First-principles data

With r2SCAN, we obtain for an O vacancy near the interface between monoclinic HfO2(001) and amorphous SiO2, HfO2 on top (2.0 Å from interface 1 in a-SiO2, coordinated by 2 Si) (remark: one site in one model; shallow levels aren't counted; a nearby site is lower; a lower state of another sort isn't counted) a stable charge state (E_F at VBM of monoclinic HfO2) of 2 e and a most stable charge state with the Fermi level at the conduction-band minimum of monoclinic HfO2 of 0.00 e.